crystal, space group, functional, result, experiment
BaSrInAsO6, F-43m, MACE-MPA-0 (machine-learned potential), Voigt–Reuss–Hill shear modulus 82.13 GPa; polycrystalline Young's modulus (Hill) 205.5 GPa; elastic stiffness c11 244.9 GPa; elastic stiffness c12 84.22 GPa; elastic stiffness c44 83.34 GPa; Poisson's ratio (Voigt–Reuss–Hill average) 0.251, -
Na5PS, P4/mmm, PBEsol, Voigt–Reuss–Hill shear modulus 19.49 GPa; polycrystalline Young's modulus (Hill) 47.66 GPa; elastic stiffness c11 61.49 GPa; elastic stiffness c12 6.40 GPa; elastic stiffness c13 19.83 GPa, -
RbKPdBr₄, Pmmm, PBEsol, "Voigt–Reuss–Hill shear modulus 6.61 GPa; polycrystalline Young's modulus (Hill) 16.64 GPa; Poisson's ratio (Voigt–Reuss–Hill average) 0.258; polycrystalline longitudinal sound velocity 2.323 km s⁻¹; speed of sound (shear waves, polycrystal) 1.326 km s⁻¹", -
LaAlS₂, Pmn2₁, HISS, "Voigt–Reuss–Hill shear modulus 44.81 GPa; polycrystalline Young's modulus (Hill) 103.3 GPa; highest Gamma-point phonon wavenumber of the calculated cell 439.0 cm⁻¹; Poisson's ratio (Voigt–Reuss–Hill average) 0.153; polycrystalline longitudinal sound velocity 4.987 km s⁻¹; speed of sound (shear waves, polycrystal) 3.192 km s⁻¹", -
Ti4CuAl3, P4/mmm, MACE-MPA-0 (machine-learned potential), Voigt–Reuss–Hill shear modulus 61.43 GPa; polycrystalline Young's modulus (Hill) 158.3 GPa; elastic stiffness c11 199.5 GPa; elastic stiffness c12 69.17 GPa; elastic stiffness c13 104.7 GPa; elastic stiffness c33 165.1 GPa, -
wurtzite AlN, P63mc, r2SCAN, Voigt–Reuss–Hill shear modulus 133.8 GPa; polycrystalline Young's modulus (Hill) 331.8 GPa; elastic stiffness c11 412.2 GPa; elastic stiffness c12 139.7 GPa; elastic stiffness c13 105.6 GPa, "shear modulus 127 GPa (typical polycrystalline ceramic, density 3.23 g/cm3), Young's modulus 350 GPa (hexagonal, ceramic), C11 410 GPa (wurtzite, 300 K), C12 149 GPa (wurtzite, 298 K), C13 99 GPa (wurtzite, 298 K)"
IrCo₃Al₄, P4/mmm, PET-OMat-S (machine-learned potential), Voigt–Reuss–Hill shear modulus 107.1 GPa; polycrystalline Young's modulus (Hill) 269.6 GPa; elastic stiffness c11 285.7 GPa; elastic stiffness c12 142.7 GPa; elastic stiffness c13 128.9 GPa; elastic stiffness c33 303.2 GPa, -
TaCu2, I4/mmm, PET-OMat-S (machine-learned potential), "Voigt–Reuss–Hill shear modulus 54.31 GPa; polycrystalline Young's modulus (Hill) 145.7 GPa; highest Gamma-point phonon wavenumber of the calculated cell 209.0 cm⁻¹; Poisson's ratio (Voigt–Reuss–Hill average) 0.341; polycrystalline longitudinal sound velocity 4.301 km s⁻¹; speed of sound (shear waves, polycrystal) 2.113 km s⁻¹", -
CdHgSeTe, Pm, PBEsol, "Voigt–Reuss–Hill shear modulus 13.83 GPa; polycrystalline Young's modulus (Hill) 37.71 GPa; Poisson's ratio (Voigt–Reuss–Hill average) 0.363; polycrystalline longitudinal sound velocity 3.061 km s⁻¹; speed of sound (shear waves, polycrystal) 1.418 km s⁻¹; θ_D from the mean sound velocity 150.8 K", -
MgY2HfO6, R-3, PET-OMAD-S (machine-learned potential), Voigt–Reuss–Hill shear modulus 76.83 GPa; polycrystalline Young's modulus (Hill) 191.4 GPa; elastic stiffness c11 313.9 GPa; elastic stiffness c12 122.7 GPa; elastic stiffness c13 26.69 GPa; elastic stiffness c33 205.1 GPa, -
Cu₂CdSiS₄, I4̄2m, PET-OMAD-S (machine-learned potential), Voigt–Reuss–Hill shear modulus 29.04 GPa; polycrystalline Young's modulus (Hill) 77.93 GPa; elastic stiffness c11 109.8 GPa; elastic stiffness c12 74.60 GPa; elastic stiffness c13 69.03 GPa; elastic stiffness c33 96.84 GPa, -
CdWN₂, P6₃mc, PET-OMat-S (machine-learned potential), Voigt–Reuss–Hill shear modulus 84.63 GPa; polycrystalline Young's modulus (Hill) 218.7 GPa; elastic stiffness c11 369.7 GPa; elastic stiffness c12 124.2 GPa; elastic stiffness c13 75.59 GPa; elastic stiffness c33 304.0 GPa, -
Ga₅Sb₃Se₃, Pmm2, PET-MAD-S 1.6 (machine-learned potential), "Voigt–Reuss–Hill shear modulus 21.15 GPa; polycrystalline Young's modulus (Hill) 52.72 GPa; Poisson's ratio (Voigt–Reuss–Hill average) 0.247; polycrystalline longitudinal sound velocity 3.515 km s⁻¹; speed of sound (shear waves, polycrystal) 2.039 km s⁻¹; θ_D from the mean sound velocity 221.3 K", -
Hg₄Zn₄Se₃S₅, P1, MACE-MPA-0 (machine-learned potential), Voigt–Reuss–Hill shear modulus 19.30 GPa; polycrystalline Young's modulus (Hill) 51.64 GPa; highest Gamma-point phonon wavenumber of the calculated cell 278.3 cm⁻¹; excess enthalpy over a mechanical mixture of Pna21 HgZnS₂ and Pna21 HgZnSe₂ 2.788 meV per atom; Poisson's ratio (Voigt–Reuss–Hill average) 0.338; polycrystalline longitudinal sound velocity 3.582 km s⁻¹, -
BaMgCu₂, R3̄m, MACE-MPA-0 (machine-learned potential), Voigt–Reuss–Hill shear modulus 16.07 GPa; polycrystalline Young's modulus (Hill) 41.25 GPa; elastic stiffness c11 66.31 GPa; elastic stiffness c12 34.60 GPa; elastic stiffness c13 10.97 GPa; elastic stiffness c33 49.91 GPa, -
MgHg₂Zn₃Se₆, P3m1, MACE-MPA-0+D3(BJ) (machine-learned potential), Voigt–Reuss–Hill shear modulus 15.98 GPa; polycrystalline Young's modulus (Hill) 43.64 GPa; elastic stiffness c11 74.41 GPa; elastic stiffness c12 45.33 GPa; elastic stiffness c13 36.80 GPa; elastic stiffness c33 100.4 GPa, -